DFT results

| compound | functional | remark | result |
|---|---|---|---|
| monolayer InSe/VSe2 | r2SCAN+rVV10 with HSE06 band edges | this method failed a lab check: a barrier's change between two contacts, against spectra | Schottky barrier Φn 1.05 eV; Schottky barrier Φp 1.36 eV |
| Ni (001)/AlF3 (11−20) interface | r2SCAN+rVV10 | this method failed a lab check: a work of adhesion's change between two substrates | work of separation W_sep 0.500 J/m^2; W_adh (upper limit 2 × metal surface energy) 0.503 J/m^2; θc 146 ° |
| CdZr on amorphous SiO2 | r²SCAN | a learned potential made the glass | effective gate work function φm,eff 3.79 eV; Φm of the separated electrode 3.71 eV; unrelaxed W_sep 0.626 J/m^2 |
| Ca(OH)2 on SnS | r2SCAN+rVV10 with HSE06 band edges | - | conduction band offset of Ca(OH)2 with respect to SnS 1.82 eV |